Calculated properties

Compound, Symmetry, Method, V/N [Å³ per atom]
Ta2W2C3N, "Fmm2, no. 42", GGA-PBE, 10.9
Fe12Ni8B6Sn3, "Fm-3m, no. 225", GGA-PBE, 10.7